Simulation summary

Within r2SCAN+rVV10, Si2H6 adsorbed on bare Si0.5Ge0.5(100), with buckled dimers (p(2×2)) (1.22 nm² cell) (remark: one random arrangement of the alloy) is found to have a shift in the slab cell's dipole moment caused by adsorption (positive end towards vacuum counted as positive) of 0.32 e Å, a ΔE_ZPE of adsorption of 0.02 eV and a harmonic ΔS of adsorption at 250 °C and 1 bar of -145 J/(mol K).
The reaction [C2H3O2]* + Ru(PhEt)(Et-chd) → [C2H3O2]Ru(PhEt)* + Et-chd (Ru(PhEt)(Et-chd) = (1-ethyl-1,4-cyclohexadiene)(ethylbenzene)ruthenium) at a full inhibitor layer of acetic acid (bound by AcOH + NH2* → C2H3O2* + NH3; 4.3 per nm²) on amorphous Si3N4 with surface densities of 4.3 NH2 and 4.3 NH per nm² (A = 1.16 nm² per cell) was studied in ωB97M-V//r2SCAN+rVV10 (remark: not checked against measurements; from a constrained structure, not a true saddle; its edge-sharing tetrahedra may be unusually reactive; one patch of a glass that a learned potential made; the products lie above the transition state; the slab has a lower form), where its E_TS relative to the separated reactants equals 1.54 eV.
gaseous Mo(HCOO)(OH)F2 was studied in PW6B95-D3(BJ)//ωB97X-D3(BJ) (remark: the singlet is spin-contaminated, so the true gap may be twice this), where its relative energy of the singlet (triplet taken as zero) equals 34.8 kJ mol⁻¹.
An O atom (bonded to 2 In and 1 Ga; 3.75 Å from the defect) at an O vacancy holding one H (charge -1; as H on metal; the missing O was bonded to 3 In; nearest metals In at 1.6 Å, In at 1.9 Å, In at 2.1 Å, Zn at 3.0 Å and Zn at 3.3 Å) in a-InGaZnO4 at a low density of 4.75 g/cm³ was studied in r2SCAN meta-GGA (remark: such values missed their lab check; a learned potential made the glass; it may ionize in a larger cell; metals trap two of the electrons, and in HSE06 such forms are almost never as stable as charge +1), where its ¹⁷O QCC (C_Q) equals -3.97 MHz and its quadrupolar asymmetry parameter η_Q equals 0.45.